Simulation summary

Calculations on amorphous SiAlON (23.5 at.% Si, 15.6 at.% Al, 42 at.% O and 18.9 at.% N) with r2SCAN+rVV10 (remark: a learned potential made the glass) yield a density of 2.85 g/cc.
With r2SCAN+rVV10, we obtain for amorphous AlZrON (28.2 at.% Al, 11 at.% Zr, 54.2 at.% O and 6.7 at.% N) (remark: a learned potential made the glass) a density of 3.931 g/cc, a Young's modulus (Y) of 156.436 GPa, an average coordination number of the cations of 4.962, an avg. bond length of 1.928 Å and a formation energy E_f of -3.104 eV atom⁻¹.
With r2SCAN+rVV10, we obtain for amorphous hafnium aluminum oxide (Al/(Hf+Al) = 0.47) (remark: a learned potential made the glass) a density of 7.025 g/cc, a Young's modulus (Y) of 153.227 GPa, an average coordination number of the cations of 5.593, an avg. bond length of 1.990 Å and a formation energy E_f of -3.504 eV atom⁻¹.
With r2SCAN+rVV10, we obtain for amorphous bismuth titanium lanthanum oxide (Ti/(Bi+Ti+La) = 0.29, La/(Bi+Ti+La) = 0.18) (remark: a learned potential made the glass) a density of 7.119 g/cc, a Young's modulus (Y) of 61.188 GPa, an average coordination number of the cations of 5.566, an avg. bond length of 2.240 Å and a formation energy E_f of -2.405 eV atom⁻¹.